[optB88-vdW] MnB (manganese monoboride) (Cmcm), Ni at the Mn position, substituted fraction x = 1/12 (remark: doubtful: it includes the strain energy of another functional's geometry): energy of substitution = 0.73 eV
[MACE-MPA-0 (machine-learned potential)] Ge2C (I41/amd), (110) slab, t_film = 11.0 Å: surface formation energy = 1.33 J m⁻²
[PET-OMAD-S (machine-learned potential)] GaAlNAs (P2221): Debye temperature (elastic) = 433.4 K
[HSEsol] calcium hafnium oxide Ca2Hf3O8 (C2/m), (100) slab, t_film = 15.7 Å: E_vac − E_CBM = 0.58 eV
[r²SCAN] Mg2Ag2In (P4/mbm), (100) surface, 11.3 Å film: surface formation energy = 0.88 J m⁻²
[HISS+SOC] Ru2B3 (P63/mmc), Os substituting for Ru, 1 in 16: DOS near EF (about ±0.4 eV) = 0.145 states/eV per atom
[GGA-PBEsol] Nb8Ni3Pt intermetallic (C2/m): mean atomic volume = 15.5 Å3/atom
[r²SCAN] Ag2ZnSiO4 (Pc), Ru substituting for Ag (site 2 of 2), 12.5% Ru (remark: doubtful): largest local spin magnetic moment μ_spin = 2.229 Bohr magnetons
[rVV10] Co4Se4Br3Cl (P1) (remark: doubtful: it relaxed to a cell whose proportions differ from the given one's by over 8%): mean atomic volume = 20.7 Å3/atom
[HSE12] ScZr8 intermetallic (P6/mmm), (10-10) slab, t_film = 7.4 Å: DOS near EF (about ±0.2 eV) = 1.042 states/eV per atom
[r2SCAN+SOC] BaInP (Pnma) (remark: doubtful: it includes the strain energy of another functional's geometry): ΔEf = -0.96 eV atom⁻¹
[r2SCAN+SOC] LaRhPd2Al4 intermetallic (R-3m), neutral antisite Pd on the Rh sublattice, 32-atom host supercell: DOS near EF (about ±0.4 eV) = 0.453 states/eV per atom
[GGA-PBEsol] Ag3LaGa2O6 (C2/m) (remark: doubtful: the cell and its end members may not have kept one structure): alloy formation enthalpy from the R-3m parent compounds AgGaO2 and AgLaO2 = 82.05 meV per atom
[PET-OMAD-S (machine-learned potential)] La2InGe (Amm2), neutral Ge vacancy, 28-atom cell, from the pure elements: ΔEf = 2.18 eV
[GGA-PBEsol] strontium palladium copper silicide Sr2Pd4CuSi3 (P-4m2): DOS near EF (about ±0.4 eV) = 0.517 states/eV per atom
[r²SCAN] Tl2Se2O5 (P1), neutral missing Tl atom (5-fold site), 27-atom host supercell: net spin magnetic moment per cell = 1 Bohr magnetons, largest local spin magnetic moment μ_spin = 0.252 Bohr magnetons
[GGA-PBEsol] Sc2SiS (Cmcm), neutral native Si interstitial, 32-atom host supercell: DOS near EF (about ±0.4 eV) = 0.501 states/eV per atom
[GGA-PBEsol] Mg2ScCu intermetallic (I4/mmm): C33 = 69.96 GPa, C44 = 45.74 GPa, Poisson's ratio (Voigt–Reuss–Hill average) = 0.271, polycrystalline longitudinal sound velocity = 5.376 km/s, vt (polycrystal) = 3.013 km/s, Debye temperature (elastic) = 373.2 K
[r²SCAN] lanthanum nickel sulfide La2NiS (Cmcm), neutral missing La atom (7-fold site), 32-atom host supercell: DOS near EF (about ±0.4 eV) = 0.700 states/eV per atom
[PET-OMAD-S (machine-learned potential)] Ba2AgIn2 intermetallic (C2/m), Tl at the In position (3-fold site), substituted fraction x = 1/12: energy of substitution = 0.13 eV
[PET-OMAD-S (machine-learned potential)] lanthanum rhodium phosphide LaRh2P2 (Fmmm), Te at the P position (4-fold site), substituted fraction x = 1/12: energy of substitution = 1.97 eV
[MACE-MPA-0 (machine-learned potential)] ordered La2Ru2Al0.5Ga0.5 (C2): vt (polycrystal) = 1.565 km/s, Debye temperature (elastic) = 187.8 K
[r²SCAN] La2O (P4/mmm), neutral La vacancy (14-fold site), 24-atom cell, La-rich: ΔEf = 1.84 eV
[GGA-PBEsol] Ru3CoAl4 intermetallic (P4/mmm), neutral missing Ru atom (8-fold site), 32-atom host supercell: DOS near EF (about ±0.4 eV) = 0.669 states/eV per atom